Simulation summary

1. TiIr/c-BN(001): r2SCAN with HSE06 band edges (remark: this method failed its lab check) n-type Schottky barrier height 3.34 eV, p-type Schottky barrier height 2.44 eV
2. P6_3/mmc CrSb(0001) on P2_12_12_1 BaSiO3(001): r2SCAN+rVV10 with HSE06 band edges (remark: this method failed a lab check: a barrier's change between two metals on one substrate) n-type Schottky barrier height 1.21 eV, p-type Schottky barrier height 5.25 eV
3. Er3Si5/Si(110), with interfacial Cl: r2SCAN with HSE06 band edges (remark: this method failed its lab check; 4f levels left out) n-type Schottky barrier height 0.60 eV, p-type Schottky barrier height 0.52 eV
4. monolayer antimonene on Ru(10-11): r2SCAN+rVV10 with HSE06 band edges (remark: the sheet didn't stay whole; this method failed a lab check: a barrier's change between two contacts, against spectra) n-type Schottky barrier height 0.972 eV, p-type Schottky barrier height 0.497 eV
5. ZrAl3/InAlP2(110): r2SCAN with HSE06 band edges (remark: this method failed its lab check) n-type Schottky barrier height 0.79 eV, p-type Schottky barrier height 1.45 eV
6. Fm-3m Pd(100) on I-42m Cu2CdSnTe4(001): r2SCAN+rVV10 with HSE06 band edges (remark: this method failed a lab check: a barrier's change between two metals on one substrate) n-type Schottky barrier height 0.34 eV, p-type Schottky barrier height 0.17 eV
7. WO3(−101) covered by Pt(001): r2SCAN+rVV10 with HSE06 band edges n-type Schottky barrier height 0.12 eV
8. P6_3/mmc Co(10-11) on I-42d AgAlTe2(110): r2SCAN+rVV10 with HSE06 band edges (remark: this method failed a lab check: a barrier's change between two metals on one substrate) n-type Schottky barrier height 0.88 eV, p-type Schottky barrier height 1.08 eV